Calculated properties

YAlCO in P63mc
functional: DFT-r2SCAN
remark: doubtful
κ_L along the c axis at 300 K: 20.93 W m⁻¹ K⁻¹

CsRb3AuBr3 in #38
functional: DFT-r2SCAN
relative permittivity ε_r (electronic contribution, averaged over directions): 2.681
polarization-averaged long-wavelength refractive index: 1.637

LaPdGe2Si in I4mm, +2% biaxial strain in the (100) plane
functional: DFT-r2SCAN
average volume per atom: 19.9 A^3/atom

YScSbAsO8 in I-4m2
functional: HISS
average volume per atom: 12.8 A^3/atom

BaMg2P2 in P-3m1
functional: DFT (LDA)
calculated band gap: 0.99 eV

Ti4Al in #87, lattice parameters set to Zr4Al values
functional: DFT-r2SCAN
calculated band gap: 0.00 eV

HgCdS2 in #8
functional: DFT-PBEsol
calculated band gap: 0.19 eV

Ag2Pb2S3 in #12
functional: LC-ωPBE
compression modulus: 36 GPa

ZrTiSi2 in #31
functional: SevenNet-l3i5 (machine-learned potential)
frequency of the lowest Γ-point optical mode (negative values denote imaginary frequencies): 141.6 cm^-1

BaRa3Pd2O6 in C2
functional: PET-MAD-S 1.6 (machine-learned potential)
compression modulus: 87 GPa

CoGe2 in #225
functional: DFT-r2SCAN
compression modulus: 138 GPa

SiGe5P8 in Cc
functional: DFT-r2SCAN
hole eff. mass (directional harmonic avg.): 2.515 m0
highest phonon frequency at q = 0 for the cell used in the calculation: 502.9 cm^-1
enthalpy of mixing ΔH_mix from the P31c end members Si3P4 and Ge3P4: 1.228 meV per atom

Rb2CdCl2Br2 in I4/mmm
functional: SOGGA
average electron effective mass: 0.43 m0

VNi5 in #123
functional: TM
density of electronic states g(E) within roughly 0.2 eV on either side of the Fermi level: 1.264 states/eV per atom
spin polarisation of the electronic states near the Fermi level: -46.06 %
largest atomic spin magnetic moment: 0.717 μ_B

Ca3PN3 in #123
functional: DFT-HSE06
frequency of the lowest Γ-point optical mode (negative values denote imaginary frequencies): -648.5 cm^-1

AlBiSe2 in C2/c
functional: DFT-PBEsol
compression modulus: 63 GPa